Simulation summary

Crystal & Space group & Case & Functional & Remark & Result \\
\hline
BaTiF6(11-20) [R-3m] grown on CaMg2As2(0001) [P-3m1] & - & - & r2SCAN+rVV10 & - & separation work 0.572 J/m²; minimum interfacial distance 1.92 Å; interface dipole Δ 0.345 eV \\
PrCd(110) [Pm-3m] grown on AlN(11-20) [P63mc] & - & - & r2SCAN+rVV10 & this method failed a lab check: work of separation & separation work 1.61 J/m² \\
V2ReC & P63/mmc & - & r²SCAN & - & calculated band gap 0.00 eV \\
Ni3ZnAl6 & #164 & - & PBEsol & - & calculated density 4.77 g/cm^3; decomposition energy (negative if stable) 28 meV atom⁻¹; DOS at the Fermi level 0.21 per eV per atom \\
P41212 SiO2(001) on Pnma P2O5(100), fit 2 & - & - & r2SCAN+rVV10 with HSE06 band edges & - & VBO (SiO2 relative to P2O5) -0.781 eV; CBO (SiO2 relative to P2O5) -0.833 eV \\
Mg(0001) [P63/mmc] grown on Tm(0001) [P63/mmc] & - & - & r2SCAN+rVV10 & - & separation work 1.94 J/m²; minimum interfacial distance 3.10 Å; contact potential V_c 0.460 eV \\
R-3m Sb(0001) on P21/c La2SiO5(100) & - & - & r2SCAN+rVV10 & - & minimum interfacial distance 2.99 Å; interface dipole Δ 0.723 eV \\
Zn8TeSe2S5 & #111 & - & r²SCAN & - & average volume per atom 21.4 A^3/atom \\
Pt(110) [Fm-3m]/Dy2O2Te(103) [I4/mmm] stack & - & - & r2SCAN+rVV10 with HSE06 band edges & this method failed a lab check: a barrier's change between two metals on one substrate; 4f levels left out & n-type Schottky barrier height 0.764 eV; p-type Schottky barrier height 0.903 eV \\
Y3Co2Te2 & #164 & partner: Mg(0001) & a learned potential, on a structure that it relaxed and DFT didn't & - & W_ad on Mg(0001) (MLIP energies and geometry, not DFT-relaxed) 1.42 J/m² \\
Al(100) [Fm-3m] grown on CaI2(0001) [P-3m1], coincidence cell 2 & - & - & r2SCAN+rVV10 & this method failed a lab check: work of separation & separation work 0.204 J/m² \\
a-ZrO2 covered by MgPt & - & - & r2SCAN with HSE06 band edges & a learned potential made the glass; doubtful & p-type Schottky barrier height 4.03 eV \\
ZnF2(101) [P42/mnm] grown on Ca2SnO4(010) [Pbam], coincidence cell 2 & - & - & r2SCAN+rVV10 & - & separation work 1.82 J/m²; minimum interfacial distance 1.84 Å; interface dipole Δ 1.98 eV \\
La(0001) [P63/mmc] grown on InGaO3(0001) [P63/mmc] & - & - & r2SCAN+rVV10 & - & minimum interfacial distance 2.27 Å; interface dipole Δ -0.884 eV \\
RuO2(101) [P42/mnm] grown on NiGe(011) [Pnma] & - & - & r2SCAN+rVV10 & - & separation work 1.56 J/m²; minimum interfacial distance 1.81 Å; contact potential V_c 0.556 eV \\
In3Zr4SnTe4 & P-4m2 & - & r²SCAN & - & E_form -0.73 eV atom⁻¹ \\
SnSe2 on GaSe & - & - & r2SCAN+rVV10 with HSE06 band edges & this method failed a lab check: barrier for holes & VBO (GaSe relative to SnSe2) 0.141 eV \\
CdS(100) [F-43m] on top of CsPbBr3(010) [Pnma] & - & - & r2SCAN+rVV10 with HSE06 band edges & - & VBO (CdS relative to CsPbBr3) -0.872 eV; CBO (CdS relative to CsPbBr3) -0.430 eV \\
Mo2C on InGaAs2(110) & - & - & r²SCAN & - & interfacial energy γ 1.47 J/m² \\
BiOCl(001) [P4/nmm] on top of MgGeP2(100) [I-42d] & - & - & r2SCAN+rVV10 with HSE06 band edges & - & VBO (BiOCl relative to MgGeP2) -2.51 eV; CBO (BiOCl relative to MgGeP2) -1.24 eV \\
Ir(001)/SrMoO4(112) (scheelite type) stack & - & - & r2SCAN+rVV10 & this method failed a lab check: a work of adhesion's change between two substrates & ideal work of separation (W_sep) 0.990 J/m²; W_adh (upper limit 2 × metal surface energy) 0.990 J/m²; Young contact angle θ_Y 136 deg \\
AlP(110) [F-43m] grown on ZnO(10-10) [P63mc], coincidence cell 2 & - & - & r2SCAN+rVV10 & - & separation work 2.14 J/m²; minimum interfacial distance 1.82 Å; interface dipole Δ 0.437 eV \\
Mg3Al2SnTe8 & #81 & - & r2SCAN+rVV10 & - & average volume per atom 33.3 A^3/atom \\
bilayer CaHBr & - & - & r2SCAN+rVV10 & - & interfacial work of separation 0.270 J/m²; interfacial shear stiffness 31.4 GPa/nm; vertical gap between the layers' outermost atomic centres 2.73 Å \\